DFT results

rev-vdW-DF2 gives C* on Si-terminated ZrSi₂(021) (axes c < a < b, 1.6 C atoms/nm², most stable site) a C z-coordinate relative to the top atoms of the clean slab (positive towards vacuum) of 0.11 Å, a distance between C and the closest Si atom of 1.80 Å, a distance between C and the closest Zr atom of 2.35 Å and a Bader net atomic charge Q(C) of -2.16 e.